First-principles data

monoclinic Y2O3 [C2/m] / HSE06 / high-frequency dielectric constant ε∞ 3.83 / n 1.96 / birefringence 0.036 / reflectivity below the band gap 0.105 / clamped-ion polarisability 7.96 Å³ per formula unit; vs observed: refractive index = 1.97 (B-type, at 589 nm, only one index listed); Y2O3 (Ia-3): electronic permittivity = 3.72 (square of refractive index)
Mn5Sr6O15 [No. 155] / HSE06 / high-frequency dielectric constant ε∞ 4.29 / n 2.07 / birefringence 0.324 / reflectivity below the band gap 0.122 / clamped-ion polarisability 41.8 Å³ per formula unit